Simulation summary

Within PBEsol on HSE06 geometries, a W–Y defect pair (W_Hf–Y_Hf) in baddeleyite-type HfO2 (charge -1, spin 1, about C1 symmetry, nucleus: Hf with 7 O at 2.04 to 2.23 Å, 3.4 Å from the atom with the most spin) (remark: hardly checked against measurements for such a metal; the isotropic part lacks core polarization) is found to have an isotropic component of the ¹⁷⁷Hf hyperfine tensor of 6.39 MHz and a dipolar ¹⁷⁷Hf hyperfine coupling constant T (A∥ = a_iso + 2T) of 0.17 MHz.